Within phonons alone in PBEsol, at 300 K, NaLiBi2 (P4/mmm) is found to have a mean free path of electrons at 300 K of 7.5 nm.
LuAlC (Cmcm) was studied in phonons alone in r²SCAN, at 300 K, where its mean free path of electrons at 300 K equals 23.3 nm.
Within phonons alone in PBEsol, at 300 K, tetragonal Rh2YGe2 (#139) is found to have a mean free path of electrons at 300 K of 6.8 nm.
hexagonal InTiZrC (#187) was studied in phonons alone in PBEsol, at 300 K, where its mean free path of electrons at 300 K equals 15.5 nm.
Within phonons alone in r²SCAN, at 300 K, tetragonal WGe2 (#139) is found to have a mean free path of electrons at 300 K of 14.9 nm.
Within phonons alone in PBEsol, at 300 K, trigonal SnInAuPt (#156) is found to have a mean free path of electrons at 300 K of 10.7 nm.